Calculations on the (110) surface plane of WMo (Fd$\bar{3}$m) (outermost layer WMo, subsurface WMo) with DFT-r2SCAN yield an electron work function of 4.71 eV.
With r2SCAN+rVV10, we obtain for the random-alloy phase of W$_{0.875}$Cr$_{0.125}$Te$_{2}$ (P6$_{3}$/mmc) a mixing energy per atom (ΔE$_{mix}$) of 15.7 meV/atom, a regular-solution coefficient of the mixing energy of 0.432 eV per shared site, a crystal density of 9.08 g/cm^3 and a volume expansion relative to Vegard's rule of 0.0 %.
With DFT-r2SCAN, we obtain for the (100) surface plane of TaMnP (Pnma) (outermost layer half a plane of Ta, subsurface Mn) an electron work function of 3.70 eV.
Calculations on the (100) surface plane of Cr$_{4}$Al$_{13}$Si$_{4}$ (F$\bar{4}$3m) (outermost layer 5 Al, subsurface Al and, on the other side, outermost layer Al, subsurface 2 Si) with DFT-r2SCAN yield an average surface formation energy of 1.72 J m⁻² and an average of the principal surface stresses (mean of both faces, tension positive) of 1.2 N/m.